Simulation summary

Compound; Space group; Theory; Result
Ba2Bi2O5; P21/c; DD-RSH-CAM with spin-orbit coupling; computed band gap 3.58 eV
Y5Al3C4; C2/m; r2SCAN; bulk modulus 87 GPa